Calculated properties

Formula & Symmetry & Case & Method & Result \\
\hline
VMo3N4 & P-6m2 & +3.6% shear strain between [0001] and [1-100] & r2SCAN+SOC & mean density of states in a window of roughly ±0.2 eV centred on E$_F$ 0.348 states/eV per atom; elastic strain energy 9.438 meV per atom; shear stress τ 8.751 GPa \\
CdZn8 & I4/mmm & - & r2SCAN & mean density of states in a window of roughly ±0.2 eV centred on E$_F$ 0.312 states/eV per atom \\
RuTaW & Amm2, orthorhombic & - & r2SCAN & mean density of states in a window of roughly ±0.2 eV centred on E$_F$ 0.770 states/eV per atom; polarization-averaged intraband plasma energy 4.218 eV; (ρλ)_avg over directions 10.66 10⁻¹⁶ Ω m² \\
RuTi$_2$ & I4/mmm, tetragonal & - & LDA & mean density of states in a window of roughly ±0.2 eV centred on E$_F$ 1.040 states/eV per atom; mean carrier speed at the Fermi energy 2.890 10⁵ m/s \\
tantalum monoboride (TaB) & Cmcm, orthorhombic & +1.5% shear strain between [100] and [010] & LDA & mean density of states in a window of roughly ±0.2 eV centred on E$_F$ 0.216 states/eV per atom; mean carrier speed at the Fermi energy 6.454 10⁵ m/s \\
ordered Sc$_{0.5}$In$_{0.5}$ZrN$_2$ & Cmmm, orthorhombic & - & r2SCAN & mean density of states in a window of roughly ±0.2 eV centred on E$_F$ 0.234 states/eV per atom \\
AuFeNi & I4mm, tetragonal & - & SCAN & mean density of states in a window of roughly ±0.2 eV centred on E$_F$ 0.760 states/eV per atom; mean carrier speed at the Fermi energy 3.592 10⁵ m/s; spin polarisation of the electronic states near the Fermi level -69.26 %; largest atomic spin magnetic moment 3.134 Bohr magnetons \\
N$_5$Nb$_4$V & P$\bar{6}$m2, hexagonal & - & PBEsol & mean density of states in a window of roughly ±0.2 eV centred on E$_F$ 0.145 states/eV per atom; modulus of rigidity (Hill average) 226.7 GPa; E$_{Hill}$ 555.5 GPa; C11 597.7 GPa; C12 217.6 GPa; C13 149.3 GPa \\
FeNi$_6$Sb & Cmmm, orthorhombic & - & PBEsol+SOC & mean density of states in a window of roughly ±0.2 eV centred on E$_F$ 0.967 states/eV per atom; largest atomic spin magnetic moment 2.847 Bohr magnetons; maximum absolute local orbital moment 0.068 Bohr magnetons \\
F$_2$Mg$_2$Te & I4/mmm, tetragonal & - & MS2 & mean density of states in a window of roughly ±0.2 eV centred on E$_F$ 0.121 states/eV per atom \\
Hf2WIn & P4/mmm & - & LDA (VWN) & mean density of states in a window of roughly ±0.2 eV centred on E$_F$ 0.528 states/eV per atom; mean carrier speed at the Fermi energy 4.563 10⁵ m/s \\
COTa$_2$ & P4/mmm, tetragonal & on the lattice of Zr2CO & PBEsol & mean density of states in a window of roughly ±0.2 eV centred on E$_F$ 0.539 states/eV per atom; mean carrier speed at the Fermi energy 5.983 10⁵ m/s \\